* W2B (I4/mcm), -1.5% biaxial strain in the (110) plane: DFT-r2SCAN strain component in the direction normal to (110) 1.168 %
* ordered Ge0.75Si0.25 (Pmma, #51): SevenNet-l3i5 (machine-learned potential) (remark: without LO-TO splitting) maximum zone-center phonon frequency (no LO-TO splitting) 347 1/cm